{"formula": "orthorhombic BiMg2O2(PO4)", "sg": "Cmcm, orthorhombic", "xc": "HSE", "electronic contribution to the dielectric constant": 3.20, "optical index n": 1.79, "birefringence": 0.129, "reflectivity below the band gap": 0.080, "high-frequency polarizability α_∞ [Å³ per formula unit]": 12.4}